DFT results

With DFT-PBEsol, we obtain for Y2Au2In (P4/mbm) a calculated band gap of 0.0 eV.
Calculations on HgZn3S3Te (R3m) (-0.8% biaxial strain in the (0001) plane) with hybrid DFT (HSE06) yield a calculated band gap of 0.0 eV.
Calculations on AlNiTi₆ (Pm3̄, No. 200) with PET-OMat-S (machine-learned potential) yield a bulk modulus of 113 GPa.
Calculations on GaS (R3̄m, No. 166) (+2% biaxial strain in the (10-10) plane, other dimensions held) with r2SCAN+D3(BJ) (remark: doubtful) yield a mean electron effective mass of 0.22 electron masses.
Calculations on SnTe₂ (Pa3̄, No. 205) (-3% biaxial strain in the (111) plane) with PET-OMat-S (machine-learned potential) yield an energy relative to the unstrained cell of 5.036 meV/atom and a mean in-plane stress, positive in tension of -0.759 GPa.
Calculations on MoNb₂Se₆ (C2/m, No. 12) with rev-vdW-DF2 (remark: doubtful: it includes the strain energy of another functional's geometry) yield a formation energy of -0.7 eV per atom.
With MACE-MPA-0 (machine-learned potential), we obtain for TaGeNi₁₂Ga₂ (I4/mmm, No. 139) a bulk modulus of 188 GPa.
With r2SCAN+D3(BJ), we obtain for C₅H₄Br₂OS₂ (C2/c, No. 15) (at 4 GPa) a lowest optical phonon at the zone centre (negative if imaginary) of 55.20 cm⁻¹.
With optB88-vdW, we obtain for Sc2MnCo3 (Cmmm) a density of states within about 0.2 eV of the Fermi level of 0.456 states/eV per atom, a spin polarisation near the Fermi level of 51.11 % and a largest spin moment on one atom of 2.865 μB.
With DFT-PBEsol, we obtain for HfGeO₄ (I4₁/a, No. 88) a mean electron effective mass of 0.73 electron masses.
Calculations on ZnNi₃Mn₂ (P3̄m1, No. 164) with DFT (r2SCAN) yield a volume of 12 Å³ per atom.
With PET-MAD-S 1.6+D3(BJ) (machine-learned potential), we obtain for C₄H₈N₁₀O₈ (P1̄, No. 2) a lowest optical phonon at the zone centre (negative if imaginary) of 60.49 cm⁻¹.
With MS1, we obtain for CoAl2TeO8 (Cmmm) a net magnetic moment of 0.1 μB per atom.
Calculations on InB₄P₃Sb₂ (R3m, No. 160) with vdW-DF2 yield a formation energy of 0.2 eV per atom.
With MACE-MPA-0 (machine-learned potential), we obtain for ordered W₀.₅Mo₀.₅Pd₂ (P4/mmm, No. 123) a volume of 15 Å³ per atom.
Calculations on AuPTe (Cm, No. 8) (+1.2% uniaxial strain along [010]) with DFT-PBEsol (remark: doubtful: the k-mesh, or the interpolation on it, may be too coarse) yield a density of states within about 0.2 eV of the Fermi level of 0.304 states/eV per atom.